First-principles data

Crystal	Symmetry	System	Theory	Remark	Result	expt.
SnMg2GeN4	Pmn21, No. 31	-	HSE	-	calculated band gap 2.76 eV	-
ZnCu2SiTe4(100) surface	Pc, No. 7	-	r²SCAN	may be polar	surface energy 0.38 J/m2	-
MnNa3O4	Pmn21, No. 31	helium in an interstitial position (He_i)	r²SCAN	in a cell of 16 atoms	binding energy of one added He atom -0.26 eV; volume that one added He atom takes up 3.0 Å³	-
TlTi6O4N4	P-1	-	r²SCAN	-	density 5.69 g/cm³; energy above competing phases 67 meV/atom; cohesive energy 6.35 eV/atom; states at Fermi level 0.41 per eV per atom	-
SnPbK2Br2Cl4	P21/c, No. 14	-	G0W0 from r2SCAN (with r2SCAN's spin-orbit coupling added)	-	calculated least direct gap by G0W0 with spin-orbit coupling 3.17 eV; calculated excess of the least direct gap over the band gap by G0W0 with spin-orbit coupling 0.00 eV	-
KYO2	R-3m	-	LAK	-	density 4.08 g/cm³	-
TiZrSi	I4/mmm, No. 139	-	GGA-PBEsol	-	net magnetic moment 0.00 μB/atom	-
alpha-Sn3Co	-	-	r²SCAN	-	net magnetic moment 0.00 μB/atom	-
NbZn4Li3S8	P2, No. 3	-	r²SCAN	-	net magnetic moment 0.00 μB/atom	-
Ti3O7H2	Cm, No. 8	aluminum replacing titanium (Al_Ti)	r2SCAN+rVV10, against HSE06's band edges	-	defect's donor level, below the conduction-band bottom 3.57 eV	-
8H-SiC	P63mc, No. 186	-	r²SCAN	-	density 3.22 g/cm³; cohesive energy 6.44 eV/atom	SiC (α (2H), P63mc): density 3.18 g/cm³ (single crystal, whiskers); SiC (β (cubic), F-43m): cohesive energy 6.34 eV per atom
Al3CuPN5(101) surface	P21, No. 4	-	r2SCAN+rVV10	-	surface energy 2.29 J/m2	-
Mg2Ba8Li6NF23	Immm, No. 71	-	r²SCAN	-	shear modulus 48 GPa; Young's modulus 119 GPa	-
AlZr6KSi9Te2	P-4m2, No. 115	-	r2SCAN+rVV10	-	net magnetic moment 0.00 μB/atom	-
MnHgTeO6(0001) surface	P312, No. 149	on: cation	r²SCAN	-	adsorption energy of H2O on a metal or metalloid ion -1.11 eV; adsorption energy of NH3 on a metal or metalloid ion -1.63 eV; adsorption energy of H2O on a metal or metalloid ion less that of NH3 0.52 eV	-
Ti2CaO5	Pmmn, No. 59	-	r²SCAN	-	shear modulus 47 GPa; Young's modulus 117 GPa	-
CdSiAs2	Pna21, No. 33	-	r2SCANh	-	net magnetic moment 0.00 μB/atom	-
ordered Hg0.75Zn0.25S(001) surface	I-42m, No. 121	-	r²SCAN	-	ionization energy 5.77 eV	-
IrLu2O6	P42/mnm, No. 136	-	r²SCAN	-	bulk modulus 181 GPa	-
NaSr4CuSb2Te2	Pmmn	neutral Te vacancy	r2SCAN+rVV10	-	change of the net moment by a vacancy 0.00 μB	-
CuLiSi2B12	Pc, No. 7	-	HSE	-	bulk modulus in HSE06 183 GPa; shear modulus in HSE06 140 GPa; Young's modulus in HSE06 335 GPa	-
ZrMo3N6	Pmn21	-	r²SCAN	-	density 7.13 g/cm³; energy above competing phases -53 meV/atom; cohesive energy 6.00 eV/atom; states at Fermi level 0.01 per eV per atom	-
Hf3MnSe7	C2/m, No. 12	-	r2SCAN+rVV10	-	formation energy -1.42 eV/atom	-
MoSn5HfCd6Ag11Te12Se12	P1, No. 1	-	HSE	-	calculated least direct gap 0.56 eV	-
W7RuZr24N48	Cm, No. 8	-	r²SCAN	-	formation energy -1.34 eV/atom	-
TiZrBa2S6	Cm, No. 8	-	r2SCAN+rVV10	-	density 4.14 g/cm³; energy above competing phases 43 meV/atom; cohesive energy 5.39 eV/atom	-
Ta2ScCsS6	P63/mcm, No. 193	-	r²SCAN	-	net magnetic moment 0.00 μB/atom	-
RuTiB3	R-3m, No. 166	-	r²SCAN	-	shear modulus 158 GPa; Young's modulus 391 GPa	-
KPb7Ti15TcO40	Cm	-	r2SCANh	-	net magnetic moment 0.00 μB/atom	-
Co3Ta3Sb4	I-43d, No. 220	-	r2SCAN+rVV10	-	bulk modulus 174 GPa	-
Ba2Al2SnGeN6	P21	-	HSE	-	volume 14.6 Å³/atom	-
Sc3SbAs	P4/nmm	-	GGA-PBEsol	-	net magnetic moment 0.00 μB/atom	-